Simulation summary

* BiY2O2 [I4/mmm, No. 139], Cd-on-Y substitution (Cd_{Y}), Cd doping level: 10%: r2SCAN mean density of states in a window of roughly ±0.4 eV centred on EF 0.132 states/eV per atom
* TiCo6Si4 [P-6m2, No. 187]: LDA mean density of states in a window of roughly ±0.4 eV centred on EF 0.747 states/eV per atom
* In3AuBa [I4mm, No. 107]: r2SCAN+D4 mean density of states in a window of roughly ±0.4 eV centred on EF 0.391 states/eV per atom
* ordered Ba0.75Ca0.25 [Fm-3m, No. 225]: HSE06 mean density of states in a window of roughly ±0.4 eV centred on EF 1.271 states/eV per atom
* VNb8 [I4/mmm, No. 139], neutral Nb vacancy (Vac_{Nb}) (8-fold site), 27-atom supercell: OFR2 mean density of states in a window of roughly ±0.4 eV centred on EF 1.367 states/eV per atom
* V3WTa2C6 [P-1, No. 2], Ti-on-vanadium substitution (Ti_{V}) (site 2 of 2), 1 out of 6: r2SCAN mean density of states in a window of roughly ±0.4 eV centred on EF 0.396 states/eV per atom
* 1T-PdSe2 [P-3m1], Ni substituting for Pd, 1 in 9: PBEsol mean density of states in a window of roughly ±0.4 eV centred on EF 0.408 states/eV per atom
* BiZnCu [F-43m, No. 216], Te-on-Bi substitution (Te_{Bi}), Te doping level: 25%: r2SCAN (remark: doubtful) mean density of states in a window of roughly ±0.4 eV centred on EF 0.260 states/eV per atom
* Ti6C2NO3 [C2/m, No. 12], neutral C vacancy (V_{C}), 36-atom supercell: r2SCAN mean density of states in a window of roughly ±0.4 eV centred on EF 0.462 states/eV per atom
* Mo6NbTi [Amm2, No. 38], neutral Mo vacancy (V_{Mo}) (site 4 of 4), 32-atom supercell: rVV10 mean density of states in a window of roughly ±0.4 eV centred on EF 0.742 states/eV per atom
* hexagonal FeBaO3, Ru-on-Fe substitution (Ru_{Fe}) (site 2 of 2), 1 out of 6: PBEsol (remark: doubtful) mean density of states in a window of roughly ±0.4 eV centred on EF 0.321 states/eV per atom, electron spin polarization in an energy window around EF -40.63 %, total magnetic moment per cell 14.14 μB, maximum local spin moment 3.455 μB
* Zr3CaN4 [P63/mmc, No. 194], Hf-on-Zr substitution (Hf_{Zr}) (site 2 of 2), 1 out of 18: r2SCAN+SOC mean density of states in a window of roughly ±0.4 eV centred on EF 0.242 states/eV per atom
* ZnC [P-3m1, No. 164], B-on-C substitution (B_{C}), 1 out of 18: rVV10 mean density of states in a window of roughly ±0.4 eV centred on EF 0.150 states/eV per atom
* ZnLa2Ca [P4/mmm, No. 123], neutral interstitial N (N_{i}), 32-atom supercell: optPBE-vdW mean density of states in a window of roughly ±0.4 eV centred on EF 1.197 states/eV per atom
* In8Mg4Ba [C2/m, No. 12], neutral interstitial In (In_{i}), 26-atom supercell: PBEsol (remark: doubtful) mean density of states in a window of roughly ±0.4 eV centred on EF 0.395 states/eV per atom
* GaCdPd10As2 [Pmmm, No. 47]: LDA (remark: doubtful: the average over energy may be far from the value at the Fermi level itself, and can even change the other way) mean density of states in a window of roughly ±0.4 eV centred on EF 0.325 states/eV per atom